CoNiSi2, (110) film, about 9 Å thick ({110} on the underlying tetragonal axes), with Fe for the outermost Co
functional: DFT (PBEsol)
magnetic moment: 0.17 μB/atom

In1 N3 Sc1 Y1, (010)-oriented slab, with a thickness of about 7 Å, orientation given in the ordered crystal's own axes
functional: hybrid DFT (HSE06)
electron affinity: 2.18 eV